{"formula": "interstitial H near the interface of amorphous Al2O3 on amorphous In3GaZn2O8", "case": "3.2 Å into the amorphous Al2O3 from interface 1, bonded to 1 O at charge +1, bonded to 2 Al + 1 Zn at charge -1", "xc": "HISS", "remark": "one site in one model; a metastable level in HSE06; its depth differs with its charge; the same calculation in HSE06 missed its lab check", "(0/-1) charge transition level above the VBM of amorphous In₃GaZn₂O₈ [eV]": 2.84}
{"formula": "an O vacancy near the interface of amorphous HfO2 on amorphous In3GaZn2O8", "case": "6.6 Å into the amorphous In3GaZn2O8 from interface 2, at a site bonded to 1 Ga + 1 In + 1 Zn", "xc": "DFT-r2SCAN", "remark": "one site in one model; the glass itself may hold the carrier; the defect moves or rebonds away from this site; a nearby site is lower; a lower state of another sort isn't counted; not converged with the cell's size; a lower structure may be missing; the same calculation in HSE06 missed its lab check", "(+2/0) charge transition level above the VBM of amorphous In₃GaZn₂O₈ [eV]": 0.76}